Simulation summary

Calculations on an In atom (with a share of the trapped electrons; neighbours O at 2.11, 2.12 and 2.21 Å; nearest metal Zn at 2.64 Å; 1.87 Å from the defect) at an O vacancy (charge 0; the missing O was bonded to 2 In and 1 Zn; nearest metals Zn at 1.6 Å, In at 1.9 Å, In at 2.5 Å, Ga at 3.0 Å and Ga at 3.5 Å) in low-density amorphous InGaZnO4 (4.75 g/cm³) with r2SCAN (remark: such values missed their lab check, which had only other elements; a learned potential made the glass) yield a C_Q (e²qQ/h) of ¹¹⁵In of -247 MHz and a quadrupolar asymmetry of 0.26.

With HSE06 on r2SCAN geometries, we obtain for an In atom (bonded to 6 O; to 5 O without the defect; 3.37 Å from the defect) at an O vacancy (charge 0; the missing O was bonded to 3 In and 1 Ga; nearest metals Ga at 1.6 Å, In at 1.8 Å, In at 2.4 Å, In at 2.7 Å and In at 3.4 Å) in amorphous In-Ga-Zn-O (In:Ga:Zn = 3:1:1) (remark: such values missed their lab check, which had only other elements; a learned potential made the glass) a C_Q (e²qQ/h) of ¹¹⁵In of 214 MHz.

With HSE06 on r2SCAN geometries, we obtain for an In atom (bonded to 5 O at 2.05 to 2.16 Å) in amorphous In-Ga-Zn oxide (In:Ga:Zn = 4:1:1) (defect-free, quenched sample 3) (remark: such values missed their lab check, which had only other elements; a learned potential made the glass) a C_Q (e²qQ/h) of ¹¹⁵In of 193 MHz.

Calculations on an In atom (bonded to 6 O; 3.95 Å from the defect) at an O vacancy holding one H (charge -1; as H on metal; the missing O was bonded to 1 In and 2 Ga; nearest metals Ga at 1.8 Å, In at 2.0 Å, Ga at 2.7 Å, Ga at 3.0 Å and Ga at 3.5 Å) in amorphous In-Ga mixed oxide with a molar In-to-Ga ratio of 3:1 with LAK on r2SCAN geometries (remark: such values missed their lab check, which had only other elements; a learned potential made the glass; it may ionize in a larger cell; metals trap two of the electrons, and in HSE06 such forms are almost never as stable as charge +1) yield a C_Q (e²qQ/h) of ¹¹⁵In of -193 MHz.

Calculations on an In atom (bonded to 5 O; to 6 O without the defect; 3.00 Å from the defect) at interstitial H (charge -1; as a hydroxyl; nearest metals In at 2.6 Å, In at 2.7 Å, In at 3.0 Å, In at 3.1 Å and In at 3.2 Å) in In2O3 with an amorphous structure with HSE06 on r2SCAN geometries (remark: such values missed their lab check, which had only other elements; a learned potential made the glass; it may ionize in a larger cell; metals trap two of the electrons, and in HSE06 such forms are almost never as stable as charge +1; includes a lasting rearrangement of the glass; the sign means little, as η is near 1) yield a C_Q (e²qQ/h) of ¹¹⁵In of -279 MHz.

Calculations on an In atom (bonded to 5 O; to 6 O without the defect; 3.79 Å from the defect) at interstitial H (charge -1; as a hydroxyl; nearest metals Zn at 2.5 Å, Zn at 2.6 Å, In at 2.6 Å, In at 2.6 Å and In at 2.8 Å) in amorphous In-Zn mixed oxide with a molar In-to-Zn ratio of 2:1 with LAK on r2SCAN geometries (remark: such values missed their lab check, which had only other elements; a learned potential made the glass; it may ionize in a larger cell; metals trap two of the electrons, and in HSE06 such forms are almost never as stable as charge +1; includes a lasting rearrangement of the glass) yield a C_Q (e²qQ/h) of ¹¹⁵In of 225 MHz.

Calculations on an In atom (bonded to 6 O at 2.14 to 2.27 Å) (the lower in coupling of 2 such) in amorphous In-Zn oxide (In:Zn = 1:2) (defect-free, quenched sample 2) with r2SCAN (remark: such values missed their lab check, which had only other elements; a learned potential made the glass) yield a C_Q (e²qQ/h) of ¹¹⁵In of -147 MHz and a quadrupolar asymmetry of 0.47.

Calculations on an In atom (bonded to 5 O at 2.08 to 2.16 Å) in amorphous In-Ga-Zn-O (In:Ga:Zn = 1:3:2) (pristine, quenched model 7) with r2SCAN with semicore states (remark: such values missed their lab check, which had only other elements; a learned potential made the glass) yield a C_Q (e²qQ/h) of ¹¹⁵In of 283 MHz.

Calculations on an In atom (bonded to 4 O and 1 H; to 5 O without the defect; 1.95 Å from the defect) at an O vacancy holding one H (charge -1; as H on metal; the missing O was bonded to 3 In and 1 Zn; nearest metals Zn at 1.9 Å, In at 2.2 Å, In at 2.2 Å, In at 2.8 Å and Zn at 3.5 Å) in amorphous In-Ga-Zn oxide (In:Ga:Zn = 2:1:1) with r2SCAN (remark: such values missed their lab check, which had only other elements; a learned potential made the glass; it may ionize in a larger cell; metals trap two of the electrons, and in HSE06 such forms are almost never as stable as charge +1; the sign means little, as η is near 1) yield a C_Q (e²qQ/h) of ¹¹⁵In of 231 MHz and a quadrupolar asymmetry of 0.97.

Calculations on an In atom (bonded to 5 O; 3.57 Å from the defect) at an O vacancy holding one H (charge +1; as H on metal; the missing O was bonded to 1 In and 3 Ga; nearest metals Ga at 2.0 Å, In at 2.3 Å, Ga at 2.4 Å, Ga at 2.9 Å and In at 3.6 Å) in amorphous In-Ga mixed oxide with a molar In-to-Ga ratio of 1:5 with HSE06 on r2SCAN geometries (remark: such values missed their lab check, which had only other elements; a learned potential made the glass) yield a C_Q (e²qQ/h) of ¹¹⁵In of -160 MHz.

With HSE06 on r2SCAN geometries, we obtain for an In atom (with a share of the trapped electrons; neighbours O at 2.14, 2.20, 2.31, 2.52 and 2.54 Å; nearest metal In at 3.04 Å; 2.67 Å from the defect) at interstitial H (charge -1; as a hydroxyl; nearest metals In at 2.4 Å, Ga at 2.5 Å, In at 2.5 Å, In at 2.7 Å and Ga at 3.0 Å) in amorphous In-Ga mixed oxide with a molar In-to-Ga ratio of 1:1 (remark: such values missed their lab check, which had only other elements; a learned potential made the glass; metals trap two of the electrons, and in HSE06 such forms are almost never as stable as charge +1; includes a lasting rearrangement of the glass; the sign means little, as η is near 1) a C_Q (e²qQ/h) of ¹¹⁵In of -307 MHz and a quadrupolar asymmetry of 1.

With r2SCAN, we obtain for an In atom (bonded to 5 O; 3.76 Å from the defect) at an O vacancy holding one H (charge +1; as H on metal; the missing O was bonded to 2 In and 2 Zn; nearest metals Zn at 2.2 Å, In at 2.2 Å, Zn at 2.6 Å, Zn at 2.6 Å and In at 2.7 Å) in amorphous In-Ga-Zn-O (In:Ga:Zn = 5:1:6) (remark: such values missed their lab check, which had only other elements; a learned potential made the glass) a C_Q (e²qQ/h) of ¹¹⁵In of 158 MHz and a quadrupolar asymmetry of 0.88.

Calculations on an In atom (neighbours O at 2.11, 2.15, 2.26 and 2.28 Å; H at 1.76 Å; nearest metal Zn at 3.00 Å; 1.76 Å from the defect) at an O vacancy holding one H (charge +1; as H on metal; the missing O was bonded to 3 In and 1 Zn; nearest metals In at 2.0 Å, In at 2.3 Å, In at 2.5 Å, Zn at 2.6 Å and Zn at 2.6 Å) in amorphous In-Zn mixed oxide with a molar In-to-Zn ratio of 1:1 with LAK on r2SCAN geometries (remark: such values missed their lab check, which had only other elements; a learned potential made the glass) yield a C_Q (e²qQ/h) of ¹¹⁵In of -256 MHz and a quadrupolar asymmetry of 0.52.

Calculations on an In atom (with a share of the trapped electrons; neighbours O at 2.14, 2.16, 2.21 and 2.36 Å; nearest metal In at 2.69 Å; 2.25 Å from the defect) at an O vacancy holding one H (charge -1; as H on metal; the missing O was bonded to 3 In; nearest metals In at 2.1 Å, In at 2.2 Å, In at 2.3 Å, In at 2.6 Å and In at 3.6 Å) in amorphous In-Ga-Zn-O (In:Ga:Zn = 10:1:1) with LAK on r2SCAN geometries (remark: such values missed their lab check, which had only other elements; a learned potential made the glass; it may ionize in a larger cell; metals trap two of the electrons, and in HSE06 such forms are almost never as stable as charge +1; the sign means little, as η is near 1) yield a C_Q (e²qQ/h) of ¹¹⁵In of -267 MHz and a quadrupolar asymmetry of 0.88.

Calculations on an In atom (bonded to 6 O; 2.43 Å from the defect) at interstitial H (charge -1; as a hydroxyl; nearest metals In at 2.3 Å, In at 2.4 Å, In at 2.4 Å, In at 2.8 Å and In at 2.9 Å) in amorphous In-Ga-Zn-O (In:Ga:Zn = 3:1:2) with HSE06 on r2SCAN geometries (remark: such values missed their lab check, which had only other elements; a learned potential made the glass; it may ionize in a larger cell; metals trap two of the electrons, and in HSE06 such forms are almost never as stable as charge +1) yield a C_Q (e²qQ/h) of ¹¹⁵In of -232 MHz.